DFT results

Q: What does hybrid DFT (HSE06) give for ScAl2InO6 (Cm) (remark: doubtful: it includes the strain energy of another functional's geometry)?
A: The energy of mixing ΔE<sub>mix</sub> (reference states: ScAl<sub>3</sub>O<sub>6</sub> and ScIn<sub>3</sub>O<sub>6</sub>, both in space group Cm) is 29.50 meV atom⁻¹.